Calculations on a (001) film of AuHf$_{2}$ (approx. thickness 12 Å, Zr instead of the outermost Hf) with LDA yield a WF of 4.2 eV.
Calculations on a sheet of WSTe (space group No. 160) (4 layers thick) with PBE (remark: doubtful) yield a WF of 5.7 eV.